Simulation summary

The reaction Ge2H6(g) → GeH3* + GeH3* (dissociative adsorption) at neighbouring atoms of two dimers in one row (bare Si and bare Si) on otherwise H-passivated Si(001)-2×1 surface (2.36 nm² surface cell) was studied in HSE06-D3(BJ)//r²SCAN+rVV10 (remark: r2SCAN+rVV10 missed its lab check on barriers; a lower path may exist), where its activation energy with respect to the adsorbed reactant equals 0.55 eV, its ΔETS with reactants at infinite separation as reference equals -0.11 eV, its reverse activation barrier Ea(rev) equals 2.87 eV and its overall reaction barrier, maximum energy rise from any state to a subsequent state equals 0.55 eV.
A boron interstitial defect (B(i)) in AlN (q = +1) was studied in HSE06 (partly with r²SCAN force constants) + T-matrix (remark: not checked against measurements; the defect's scattering is probably a little low; a weak resonance can come from the cell's size), where its resonance frequency for phonon scattering equals 5.3 THz.
a pair of neutral S and Br atoms in vacuum (pair energy minus the sum of the isolated-atom energies, lowest state found) was studied in scalar-relativistic r²SCAN (remark: not checked against measurements), where its E_int at R = 0.2 Å equals 10457.6 eV, its E_int at R = 0.25 Å equals 6433.6 eV, its E_int at R = 0.3 Å equals 4173.7 eV, its E_int at R = 0.35 Å equals 2852.8 eV, its E_int at R = 0.4 Å equals 2043.8 eV and its E_int at R = 0.45 Å equals 1512.8 eV.
SiBr2I* dissociation into SiBr2* and I* on the Si-terminated C49-TiSi2(021) surface (a < c < b) was studied in harmonic transition-state theory on RPBE//rev-vdW-DF2 (remark: a lower path, on which other bonds change too, may exist; the barrier may be far too high, as the path may not begin at the reactant's lowest pose), where its common logarithm of the rate constant of the back reaction in s⁻¹ per site, at 300 °C and unit coverages equals 3.1.
Within r²SCAN+rVV10//rev-vdW-DF2, Al(C2H5)3 adsorbed on Al-terminated θ-CuAl2(001) precovered with 2.2 acac per nm² (1.83 nm² cell, acac: acetylacetonate) (remark: the same calculation in rev-vdW-DF2 missed its lab check on clean surfaces; the surface itself rearranges; the layer rearranges into a higher form than its reference, and a lower one may exist; the layer has a lower arrangement that the search missed) is found to have an adsorption energy E_ads (negative = bound) of -0.90 eV.
Within r²SCAN+rVV10, the reaction C5H7O2* + H* → Hacac at a full inhibitor layer of acetylacetone (enol) (bound by Hacac + OH* → C5H7O2* + H2O; 2.8 per nm²) on Cu2O(100) with 5.6 bridging OH per nm² (a model of copper's native oxide) (1.43 nm² cell) (remark: the saddle may be that of another motion) is found to have a H–O separation at the saddle point for the bond that forms of 0.98 angstrom, a dTS(O–H) of the bond cleaved in the reaction of 2.68 angstrom, an O-Cu interatomic distance at the TS geometry (min. of 3 bonds broken in the reaction) of 1.94 angstrom, a longest oxygen–copper distance in the transition state among the 3 such bonds broken in the reaction of 3.14 angstrom, a lower bound on the imaginary frequency along the reaction coordinate at the transition state of 87 cm-1 and a zero-point energy correction to the activation energy of -0.03 eV.
Within r²SCAN ΔSCF on HSE06 geometries, an N atom (bonded to 1 Si at 1.84 Å, 1 Al at 1.91 Å and 2 Ga at 1.98 to 2.06 Å; 5.1 Å from the defect's centre; 0.7 Å into the Al0.25Ga0.75N from the interface at the N face (000-1) of Al0.25Ga0.75N) at an N vacancy (charge +3; 1.8 Å into the amorphous Si3N4 from the interface at the N face (000-1) of Al0.25Ga0.75N) in a stack of Si3N4/Al0.25Ga0.75N structure with polar interfaces (remark: atoms' shifts narrowly missed their lab check; one small model of the interface) is found to have a N 1s binding energy shift with respect to the same atom without the defect of 2.68 eV.
Within rev-vdW-DF2, the loss of one Cl atom from adsorbed SiCl2 to the Mo(110) surface, leaving SiCl* and Cl*, at a silicon precoverage of 14.3 atoms per nm² (surface cell area 1.12 nm²) (remark: this method missed its lab check on clean surfaces' barriers) is found to have a reverse barrier height, Eb,rev, from products at infinite separation on the surface of 0.80 eV, a transition-state level on the energy profile, with the gas-phase reactant as zero of -1.24 eV and a change in transition-state energy from the clean surface, with both energies relative to the gas of 1.82 eV.
antipolar orthorhombic (Pbca) Hf0.5Zr0.5O2 with Gd on 6.25% of the cation sites and compensating vacancies on 1.56% of the O sites (clamped to the polar phase's (111) plane at -2% biaxial strain, in its own lowest orientation, one quasi-random Hf15Zr15Gd2O63 cell) was studied in r²SCAN+rVV10 (remark: not checked against measurements), where its ΔE vs. polar Pca21 film equals -12.2 meV per formula unit.
surface decomposition of MoO2Cl2* to MoO2Cl* + Cl* on the Si termination of tetragonal-phase MoSi2(112) was studied in harmonic transition-state theory on r²SCAN+rVV10//rev-vdW-DF2 (remark: the same calculation in rev-vdW-DF2 missed its lab check on barriers), where its log10(kf/s⁻¹) at 200 °C equals 13.0, its log10(kf/s⁻¹) at 300 °C equals 13.0, its log10(kf/s⁻¹) at 400 °C equals 13.0 and its log10 of the reactive sticking coefficient at 300 °C equals 0.0.
Within ωB97M-V//ωB97X-D3(BJ), the gas-phase dissociation MnCp(NH2)⁻ → Mn(NH2) + Cp⁻ (remark: not checked against measurements; a ground state's spin is unsure) is found to have a fragmentation energy at 0 K of 1.95 eV.
Within DFT (r2SCAN), a Ga atom (bonded to 4 O; 3.11 Å from the defect) at an O vacancy (charge +2; the missing O was bonded to 4 Zn; nearest metals Zn at 1.9 Å, Zn at 2.4 Å, Zn at 2.7 Å, Zn at 2.8 Å and Ga at 3.1 Å) in amorphous Ga-Zn-O with Ga:Zn = 1:5 (remark: such values missed their lab check; a learned potential made the glass; includes a lasting rearrangement of the glass) is found to have a ⁷¹Ga QCC (C_Q) of -17.4 MHz and a quadrupolar asymmetry parameter ηQ of 0.51.
An O atom (bonded to 1 In and 2 Zn at 1.86 to 2.08 Å) in amorphous mixed oxide of indium, gallium and zinc in the atomic proportions 1:1:4 (sample 4, generated by quenching, no defect introduced) was studied in DFT (r2SCAN) (remark: such values missed their lab check; a learned potential made the glass), where its ¹⁷O quadrupole coupling constant (C_Q) equals 4.73 MHz and its quadrupolar asymmetry parameter ηQ equals 0.30.
Within scalar-relativistic r²SCAN, an isolated pair of neutral Re atoms (lowest electronic state found, relative to the separate atoms) (remark: not checked against measurements) is found to have an E_int at R = 1 Å of 275.9 eV.
tetragonal (P42/nmc) ZrO2 with Al on 3.12% of the cation sites, Sc on 3.12% of the cation sites and compensating vacancies on 1.56% of the O sites (stress-free, one quasi-random Zr30AlScO63 cell) was studied in r²SCAN+rVV10, where its volume per cation equals 33.29 Å³.
Within PBE0-D3(BJ) on r²SCAN+rVV10 geometries, the reaction Si-N + HBr → Si-Br + H-N of one molecule with one Si-N bond in a-Si2N2O (single bond of length 1.72 Å chosen for a low saddle-point energy, nearest neighbours 1 O and 3 N for the attacked Si and 3 Si for the leaving N, angles to the bond at the latter 87° and 122°) (remark: a learned potential made the glass) is found to have a computed zone-centre energy gap of the cell prior to the molecule's arrival of 4.96 eV and a computed zone-centre energy gap of the cell before the neighbouring molecule reacts of 4.94 eV.